Calculated properties

compound & symmetry & case & theory & remark & result \\
\hline
CdSb$_2$(110) slab & I4$_1$22 & - & r2SCAN+rVV10 & - & surface formation energy 0.5 J m-2 \\
MnPd$_4$In(010) slab & Cmcm & - & RPBE & - & DFT-RPBE adsorption energy E$_{ads}$ of O 0.79 eV; RPBE adsorption energy of CO -0.86 eV; RPBE adsorption energy of O relative to that of CO 1.65 eV \\
PdRhTe$_4$ & P2$_1$/c & - & r2SCAN+rVV10 & - & volume per atom 23 A^3/atom \\
L21 Co$_2$ZrAl(221) slab & - & - & r²SCAN & - & vacuum work function 3.6 eV \\
KHC$_2$O & P1 & - & r2SCAN+rVV10 & - & modulus of elasticity in shear 24 GPa; Young's modulus (Y) 60 GPa \\
NiPtGe3 & P-3m1 & - & r²SCAN & - & magnetic moment 0.0 Bohr magnetons per atom \\
Ga$_2$Al$_2$Ge$_4$TeSe$_3$(0001) slab & R3m & against: TiO2 & HSE06, as a correction to r2SCAN+rVV10 & from the mean of two unlike faces & HSE06 depth of the valence band maximum below the vacuum level 5.03 eV; electron affinity χ calculated with HSE06 3.85 eV \\
CrPaO$_5$ & P2$_1$/c & - & r²SCAN & - & volume per atom 13 A^3/atom \\